Calculated properties

According to LAK on r2SCAN geometries, a Ga atom (neighbours O at 1.82, 1.85 and 1.89 Å; nearest metal Zn at 3.16 Å; 1.84 Å from the defect) with the most spin in its sphere at an O vacancy (charge +1; the missing O was bonded to 2 In, 1 Ga and 1 Zn; nearest metals Ga at 1.8 Å, Zn at 2.3 Å, In at 2.4 Å, In at 3.1 Å and Ga at 3.7 Å) in low-density amorphous structure of InGaZnO4 at 5.24 grams per cubic centimetre (remark: not checked against measurements; a learned potential made the glass; the isotropic part lacks core polarization; this form is never the stable one in HSE06) has an isotropic ⁶⁹Ga hyperfine coupling of 2026 MHz, a principal ⁶⁹Ga hyperfine value (smallest in size) of 1960 MHz, a principal ⁶⁹Ga hyperfine value (middle in size) of 1961 MHz and a principal ⁶⁹Ga hyperfine value (largest in size) of 2157 MHz. According to r2SCAN+rVV10, a freestanding Hf0.5Zr0.5O2 membrane with (001) faces and 2 cation layers, derived from the monoclinic P21/c polymorph (clean surfaces, Hf and Zr occupying alternate lattice planes) (remark: not checked against measurements; it may have no barrier to the lower form; only metastable) has a mean bond length in cation layer 1 (counted from the face with the higher vacuum level) of 2.067 Å and a mean bond length in cation layer 2 (counted from the face with the higher vacuum level) of 2.051 Å. At the a collision-limit estimate on ωB97M-V//PBE0-D3(BJ) level, the gas-phase reaction [Ga(SMe)3]2 → 2 Ga(SMe)3 (remark: not checked against measurements) shows a log10 of an upper bound on the high-pressure rate constant in s⁻¹ (200 °C) of 6.9, a log10 of an upper bound on the high-pressure rate constant in s⁻¹ (300 °C) of 9.0 and a log10 of an upper bound on the high-pressure rate constant in s⁻¹ (400 °C) of 10.4. At the LC-ωPBE-D3(BJ)/SMD//B3LYP-D4 level, the reaction Si(NH2)3(NHCH3) + H3PO4 → CH3(NH2) + Si(NH2)3(OP(O)(OH)2) in water (1 M in pure H2O, no dissociation, no explicit solvent waters) (remark: checked against only a few measurements) shows a Gibbs energy of reaction at 25 °C of -96.5 kJ/mol. At the DFT (r2SCAN) level, KCu4Sb2 (space group R-3m) (r²SCAN geometry) shows a mean Fermi velocity of 8.38 ×10⁵ m/s. According to HSE06 on r2SCAN geometries, an O atom (bonded to 1 Ga and 3 Zn; 3.80 Å from the defect) at an O vacancy (charge +2; the missing O was bonded to 1 Ga and 3 Zn; nearest metals Ga at 2.5 Å, Zn at 2.6 Å, Zn at 2.7 Å, Zn at 2.8 Å and Ga at 3.6 Å) in a-GaZnO (Ga:Zn = 1:1) (remark: such values missed their lab check; a learned potential made the glass; includes a lasting rearrangement of the glass) has a quadrupole coupling C_Q of ¹⁷O of 4.32 MHz. At the RPBE//rev-vdW-DF2 level, scission of chemisorbed OSiO into adsorbed SiO and adsorbed O on CsCl-type RuSi(110) with Ru/Si termination (remark: not checked against measurements; the surface itself rearranges; a pose that displaces a surface atom is lower) shows a reaction energy (each species adsorbed separately) of 0.86 eV. At the rev-vdW-DF2 with spin-orbit coupling level, 3R-stacked bilayer WS2 (AbA BcB) (biaxially strained by +4%, stacking written from the bottom layer up, anion sites capitalized) (remark: not checked against measurements) shows a valence band maximum relative to the vacuum above (at Γ) of -5.378 eV, a share of the valence band maximum on layer 1 from the bottom of 44 %, a share of the valence band maximum on layer 2 from the bottom of 56 %, a conduction band minimum relative to the vacuum above (at K) of -4.835 eV, a share of the conduction band minimum on layer 1 from the bottom of 99 % and a share of the conduction band minimum on layer 2 from the bottom of 1 %. At the rev-vdW-DF2 level, an ordered monolayer of the silanetriol C4H12O3Si (O-H* + R-Si(OH)3 → O-Si(OH)2R* + H2O, R = butyl) on OH/NH-terminated β-Si3N4(0001) (6.0 and 6.0 nm⁻², respectively) (remark: this kind of calculation missed its lab check; the silanes aren't cross-linked) shows a packing density with the lowest energy per molecule (out of 2 and 4) of 2.00 molecules/nm². At the transition-state theory on ωB97M-V//r2SCAN+rVV10 level, the reaction O-H* + Ru(C6H6)(chd) → O-Ru(C6H6)(chd·H)* (Ru(C6H6)(chd) = (benzene)(1,3-cyclohexadiene)ruthenium) on methyl-terminated amorphous SiO2 with residual OH (2.8 Si-CH3 and 1.4 OH per nm²), a model of SiOCH (in-plane cell area 1.45 nm², pressure of the gas 10 Pa) (remark: r2SCAN+rVV10 missed its lab check on sticking probabilities; a lower path may exist; one patch of a glass that a learned potential made; the slab may have a lower form) shows a Arrhenius activation energy of the reaction from the adsorbed state (250 °C) of 1.01 eV, a log10 of the rate constant of the reaction from the adsorbed state in s⁻¹ (250 °C) of 1.9, a log10 of the reverse rate constant in s⁻¹ (250 °C) of 4.7 and a log10 of the forward rate per site in s⁻¹, ignoring the reverse reaction (250 °C) of -4.4. According to r2SCAN + Landauer transport, the Σ29 (520)[001] symmetric tilt grain boundary in CsCl-type RuAl (remark: this method missed its lab check on pure metals' clean boundaries; a lower structure may exist) has a specific resistance of one spin channel alone (spin up) of 4.77 fΩ m² and a specific resistance of one spin channel alone (spin down) of 4.76 fΩ m². According to r2SCAN with semicore states, an O atom (bonded to 1 Ga and 2 Zn at 1.87 to 1.96 Å) in a-GaZnO (Ga:Zn = 1:5) (pristine, quenched model 1) (remark: such values missed their lab check; a learned potential made the glass) has a quadrupole coupling C_Q of ¹⁷O of 3.32 MHz.